Calculated properties

The reaction O-Zr(NMe2)3* + NH2 → O-Zr(NMe2)2(NMeCH2)* + NH3 (hydrogen abstraction by a radical; following O-H* + Zr(NMe2)4 → O-Zr(NMe2)3* + HNMe2; the grafted Zr is bonded to one O and one OH of the surface) on hydroxylated α-cristobalite SiO2(101) with 4.9 single silanols per nm² (surface supercell of 1.63 nm²) was studied in r2SCAN+rVV10 (remark: the starting surface has a lower form), where its net Bader charge of the reacting C atom at the saddle point equals 0.35 e, its net Bader charge of the reacting H atom at the saddle point equals 0.14 e and its net Bader charge of the reacting N atom at the saddle point equals -0.82 e.